Simulation summary

r²SCAN+rVV10 run on Sr5Bi3O in I4/mcm finished: modulus of elasticity in shear = 26 GPa, Young's modulus of elasticity = 62 GPa
r2SCAN run on CoNiAlSi2 in P3m1 finished: modulus of elasticity in shear = 102 GPa, Young's modulus of elasticity = 258 GPa
r²SCAN+U+rVV10 run on NaNi2CoO4 in P21/m finished: modulus of elasticity in shear = 109 GPa, Young's modulus of elasticity = 272 GPa
r2SCAN run on MgAl₂SiP₄ in Pmn2₁ finished: modulus of elasticity in shear = 43 GPa, Young's modulus of elasticity = 111 GPa
r²SCAN+rVV10 run on CaMg₂N₂ in P3̄m1 finished: modulus of elasticity in shear = 84 GPa, Young's modulus of elasticity = 202 GPa
r2SCAN run on Pd₅Pb₃ in Pmmn finished: modulus of elasticity in shear = 25 GPa, Young's modulus of elasticity = 71 GPa
r²SCAN+U run on Ni2Mn5O12 in P2/m finished: modulus of elasticity in shear = 58 GPa, Young's modulus of elasticity = 146 GPa
r2SCAN run on CsScIr5Ge2 in P4/mmm finished: modulus of elasticity in shear = 53 GPa, Young's modulus of elasticity = 130 GPa